| formula | space group | case | theory | remark | result |
|---|---|---|---|---|---|
| KCoO2 | P4/nmm | - | PBEsol | not the ground state | largest single-site spin moment (m_max) 2.667 μB |
| Co2SiGe2 | P-3m1 | on the lattice of Co2GaGe2 | PBEsol | - | lowest optical phonon frequency at Γ (imaginary shown as negative) 107.3 cm^-1 |